Computed values

formula, symmetry, system, functional, remark, result
CeO₂ (ceria), "Fm-3m, cubic", "fluorite-type structure, in shear on (001) along [100], other stresses relaxed", DFT (r2SCAN), -, strain energy at 21% shear strain 99.9 meV atom⁻¹; strain energy at 24.5% shear strain 134.8 meV atom⁻¹
CdTe (cadmium telluride), "F-43m, cubic", "in compression along [111], other stresses relaxed", DFT (r2SCAN), past the first instability in r2SCAN, strain energy at 26% compressive strain 343.2 meV atom⁻¹; strain energy at 28% compressive strain 393.6 meV atom⁻¹; strain energy at 30% compressive strain 445.7 meV atom⁻¹
W, Im-3m, "ordered alloy with V on 1 of 16 W sites, neutral W15V cell of symmetry Pm-3m, in tension along [100], other stresses relaxed", DFT (r2SCAN), -, E_strain at tensile strain ε = 15% 309.3 meV atom⁻¹; E_strain at tensile strain ε = 17.5% 382.8 meV atom⁻¹; E_strain at tensile strain ε = 18.8% 419.0 meV atom⁻¹; E_strain at tensile strain ε = 20% 454.2 meV atom⁻¹
SiC (silicon carbide), "F-43m, cubic", "in biaxial tension in (100), equal strains in the plane, free along its normal", DFT (r2SCAN), -, energy relative to the unstrained crystal at 12% in-plane biaxial strain 339.7 meV atom⁻¹; energy relative to the unstrained crystal at 14% in-plane biaxial strain 446.4 meV atom⁻¹; energy relative to the unstrained crystal at 16% in-plane biaxial strain 563.4 meV atom⁻¹; energy relative to the unstrained crystal at 18% in-plane biaxial strain 689.2 meV atom⁻¹; energy relative to the unstrained crystal at 20% in-plane biaxial strain 821.7 meV atom⁻¹; energy relative to the unstrained crystal at 22% in-plane biaxial strain 959.0 meV atom⁻¹
NbN (niobium nitride), "Fm-3m, cubic", "in uniaxial strain normal to (100), lateral lattice held", DFT (r2SCAN), "in r2SCAN the structure is unstable, or nearly so, even before it's strained", E_strain at tensile strain ε = 1.2% 3.2 meV atom⁻¹; E_strain at tensile strain ε = 3% 18.2 meV atom⁻¹; E_strain at tensile strain ε = 6% 63.1 meV atom⁻¹; E_strain at tensile strain ε = 9% 123.6 meV atom⁻¹; E_strain at tensile strain ε = 12% 191.6 meV atom⁻¹; E_strain at tensile strain ε = 15% 262.5 meV atom⁻¹
ZrC (zirconium carbide), "Fm-3m, cubic", "in tension along [110], other stresses relaxed", DFT (r2SCAN), past the first instability in r2SCAN, E_strain at tensile strain ε = 30% 866.0 meV atom⁻¹; E_strain at tensile strain ε = 32.5% 967.2 meV atom⁻¹; E_strain at tensile strain ε = 35% 1066.7 meV atom⁻¹; E_strain at tensile strain ε = 37.5% 1163.2 meV atom⁻¹
CdSe (cadmium selenide), "P6₃mc, hexagonal", "wurtzite structure, in tension along [0001], other stresses relaxed", DFT (r2SCAN), -, E_strain at tensile strain ε = 15% 116.9 meV atom⁻¹; E_strain at tensile strain ε = 16.5% 138.0 meV atom⁻¹; E_strain at tensile strain ε = 17.5% 152.9 meV atom⁻¹; E_strain at tensile strain ε = 18.1% 161.7 meV atom⁻¹; E_strain at tensile strain ε = 18.8% 170.4 meV atom⁻¹; E_strain at tensile strain ε = 20% 186.6 meV atom⁻¹
GaAs (gallium arsenide), "F-43m, cubic", "ordered alloy with phosphorus at a site fraction x = 1/8 on the arsenic sublattice, neutral Ga8As7P cell of symmetry F-43m, in shear on (111) along [11-2], other stresses relaxed", DFT (r2SCAN), -, strain energy at 1.4% shear strain 0.6 meV atom⁻¹; strain energy at 3.5% shear strain 3.4 meV atom⁻¹; strain energy at 7% shear strain 12.9 meV atom⁻¹; strain energy at 10.5% shear strain 28.0 meV atom⁻¹; strain energy at 14% shear strain 47.8 meV atom⁻¹; strain energy at 17.5% shear strain 71.6 meV atom⁻¹
InP (indium phosphide), "F-43m, cubic", "ordered alloy with magnesium at a site fraction x = 1/8 on the indium sublattice, neutral In7MgP8 cell of symmetry F-43m, in tension along [111], other stresses relaxed", DFT (r2SCAN), -, E_strain at tensile strain ε = 15% 149.2 meV atom⁻¹; E_strain at tensile strain ε = 16.6% 177.8 meV atom⁻¹; E_strain at tensile strain ε = 17.5% 195.2 meV atom⁻¹; E_strain at tensile strain ε = 18.1% 206.4 meV atom⁻¹; E_strain at tensile strain ε = 18.8% 217.1 meV atom⁻¹; E_strain at tensile strain ε = 20% 234.2 meV atom⁻¹
Ru, P63/mmc, "in shear on (11-20) along [0001], other stresses relaxed", DFT (r2SCAN), -, strain energy at 1.4% shear strain 1.6 meV atom⁻¹; strain energy at 3.5% shear strain 10.2 meV atom⁻¹; strain energy at 7% shear strain 39.8 meV atom⁻¹; strain energy at 10.5% shear strain 85.7 meV atom⁻¹
InAs (indium arsenide), "F-43m, cubic", "in uniaxial strain normal to (100), lateral lattice held", DFT (r2SCAN), -, E_strain at tensile strain ε = 18% 202.3 meV atom⁻¹; E_strain at tensile strain ε = 21% 266.9 meV atom⁻¹; E_strain at tensile strain ε = 24% 337.4 meV atom⁻¹; E_strain at tensile strain ε = 27% 412.5 meV atom⁻¹; E_strain at tensile strain ε = 30% 491.1 meV atom⁻¹; E_strain at tensile strain ε = 33% 572.1 meV atom⁻¹
Ge, Fd-3m, "ordered alloy with Sb on 1 of 16 Ge sites, neutral Ge15Sb cell of symmetry R3m, in tension along [111], other stresses relaxed", DFT (r2SCAN), -, E_strain at tensile strain ε = 1% 0.3 meV atom⁻¹; E_strain at tensile strain ε = 2.5% 3.3 meV atom⁻¹; E_strain at tensile strain ε = 5% 15.9 meV atom⁻¹; E_strain at tensile strain ε = 7.5% 36.9 meV atom⁻¹; E_strain at tensile strain ε = 10% 65.4 meV atom⁻¹; E_strain at tensile strain ε = 12.5% 100.1 meV atom⁻¹
HfO₂ (hafnium oxide), "Pca2₁, orthorhombic", "polar orthorhombic structure, axes b < c < a, in shear on (110) along [001], other stresses relaxed", DFT (r2SCAN), -, strain energy at 1.4% shear strain 0.7 meV atom⁻¹; strain energy at 3.5% shear strain 4.2 meV atom⁻¹; strain energy at 5.2% shear strain 9.3 meV atom⁻¹; strain energy at 6.1% shear strain 12.5 meV atom⁻¹; strain energy at 7% shear strain 16.2 meV atom⁻¹; strain energy at 8.8% shear strain 24.5 meV atom⁻¹
TiSi2, P6222, "C40 structure, in shear on (11-21) along [-12-1-3], other stresses relaxed", DFT (r2SCAN), -, strain energy at 21% shear strain 183.2 meV atom⁻¹; strain energy at 24.5% shear strain 234.0 meV atom⁻¹; strain energy at 26.2% shear strain 260.1 meV atom⁻¹; strain energy at 28% shear strain 286.3 meV atom⁻¹
IrO₂ (iridium oxide), "P4₂/mnm, tetragonal", "rutile-type structure, in shear on (110) along [001], other stresses relaxed", DFT (r2SCAN), past the first instability in r2SCAN, strain energy at 31.5% shear strain 363.3 meV atom⁻¹; strain energy at 33.9% shear strain 415.8 meV atom⁻¹; strain energy at 35% shear strain 441.6 meV atom⁻¹; strain energy at 36.8% shear strain 480.1 meV atom⁻¹; strain energy at 38.5% shear strain 486.7 meV atom⁻¹
Cu (copper), "Fm-3m, cubic", "ordered alloy with antimony at a site fraction x = 1/16 on the copper sublattice, neutral Cu15Sb cell of symmetry Im-3m, in tension along [110], other stresses relaxed", DFT (r2SCAN), -, E_strain at tensile strain ε = 8.8% 18.9 meV atom⁻¹; E_strain at tensile strain ε = 10% 22.0 meV atom⁻¹